Computed values

the coincidence interface of B20 CoSi(001) with two sheets of graphene, matched at 4:15 surface cells, rotated by 15°, graphene strained by 0.8% and -3%
functional: r2SCAN
remark: not checked against measurements; an idealized interface; the interface was relaxed in a higher electronic state; its electronic or magnetic state is unsure
cleavage energy within the CoSi, with the interfacial CoSi layer remaining attached: 3.28 J/m²

coincidence interface of B20 CoSi(001) with Ru(0001), domain matching at 5:15 surface unit cells, 11.6° twist, Ru carrying strains of 2.5% and -1.4%
functional: r²SCAN+rVV10
remark: not checked against measurements; an idealized interface; the interface was relaxed in a higher electronic state; its electronic or magnetic state is unsure
cleavage energy within the CoSi, with the interfacial CoSi layer remaining attached: 4.04 J/m²

coincidence interface of B20 CoSi(001) with Ti(0001), domain matching at 6:15 surface unit cells, 0° twist, Ti carrying strains of 3.4% and -0.5%
functional: PBEsol
remark: not checked against measurements; an idealized interface; the partner is strained, as a thick film wouldn't be; the partner has distorted; the interface was relaxed in a higher electronic state; its electronic or magnetic state is unsure
cleavage energy within the CoSi, with the interfacial CoSi layer remaining attached: 3.96 J/m²